Compound & Space group & System & Functional & Remark & Principal ²⁷Al hyperfine value (smallest in size) [MHz] & Principal ²⁷Al hyperfine value (middle in size) [MHz] & Principal ²⁷Al hyperfine value (largest in size) [MHz] \\
\hline
alpha-Al2O3 & R-3c & C on O's site, charge 0, spin 1, about C2 symmetry, nucleus: Al with 5 O at 1.86 to 1.99 Å and 1 C at 1.94 Å, 1.94 Å from the atom with the most spin, mean of 2 alike & DFT-HSE06 & the isotropic part lacks core polarization & 0.02 & -0.89 & 10.2 \\